Rb3Tb2DyO6 (C2/m) by r2SCAN -> mh* (∥ b) 1.8 m0, hole effective mass along [100] 1.8 m0, mh* (⊥ ab plane) 3.5 m0
β-NH4CH2O2N by r2SCAN+rVV10 -> mh* (∥ b) 4.9 m0, hole effective mass along [100] 27 m0, hole effective mass along the c axis 28 m0
Br8Ca3Rb2 (#12) by r2SCAN+rVV10 -> mh* (∥ b) 3.3 m0, hole effective mass along the c axis 9.0 m0
RbMg2Cd2Sb3 (Pmmm) by r2SCAN+rVV10 -> hole effective mass along the c axis 0.25 m0, hole effective mass along [100] 1.1 m0, mh* (∥ b) 1.2 m0
C14H14BrNO4 (#4) by r2SCAN+rVV10 -> mh* (∥ b) 42 m0
CsNaHgSe (P4/nmm) by r2SCAN+rVV10 -> hole effective mass mh* in the (001) plane 1.4 m0
KNaCu2Se2 (P-3m1) by r2SCAN -> hole effective mass mh* in the (001) plane 0.33 m0, hole effective mass along the c axis 11 m0
La2S6ScV (#14) by r2SCAN -> effective mass of holes at 9° to the bc-plane normal 1.4 m0, mh* (∥ b) 2.7 m0, hole band mass in a direction inclined at 9° to [001] 2.9 m0
Br6IrNaRb2 (#164) by r2SCAN+rVV10 -> hole effective mass mh* in the (001) plane 3.3 m0, hole effective mass along the c axis 4.1 m0
C12H14CuF3O2 (P-1) by r2SCAN+rVV10 -> effective mass of holes in a direction inclined at 6° to [111] 6.3 m0, mh* (5° from a) 15 m0, effective mass of holes in a direction inclined at 7° to [01−1] 24 m0
LaAuSnTe3 (P21/m) by r2SCAN+rVV10 -> mh* (∥ b) 0.22 m0, mh* (9° from a) 0.43 m0, m* of holes at 9° from the normal to (001) 1.1 m0
CsMn3O6 (#5) by r2SCAN+U -> mh* (∥ b) 13 m0, hole effective mass along [100] 21 m0
C13H7F4N (Pc) by r2SCAN+rVV10 -> hole effective mass along [100] 1.1 m0, mh* (∥ b) 3.1 m0, mh* (⊥ ab plane) 35 m0
NaPbAs (P63mc) by r2SCAN+rVV10 -> hole effective mass mh* in the (001) plane 0.47 m0, hole effective mass along the c axis 0.23 m0
KNaSe (#62) by r2SCAN+rVV10 -> hole effective mass along [100] 1.4 m0, hole effective mass along the c axis 2.9 m0, mh* (∥ b) 3.6 m0
C6H10N2O2 (#2) by r2SCAN+rVV10 -> effective mass of holes in a direction inclined at 11° to [1−1−1] 1.5 m0, effective mass of holes in a direction inclined at 21° to [111] 4.3 m0, effective mass of holes in a direction inclined at 13° to [01−1] 35 m0